formula & symmetry & case & functional & median energy of the optical transitions [eV] \\
\hline
InVO$_4$ (indium vanadate) & I4$_1$/a & - & MS0 & 6.261 \\
GeSe$_2$ (germanium diselenide) & I-42d & - & HSE06 & 5.674 \\
K$_2$TaNbO$_6$ & R3m & m/n superlattice, m = 1, n = 1 & MS0 & 6.681 \\
Sc$_2$InAlN$_4$ & Pm & - & r²SCAN & 6.426 \\
Mg2PN3 & Cmc21 & - & r²SCAN & 9.948 \\
LaAgO3 & Ama2 & - & PBEsol & 3.836 \\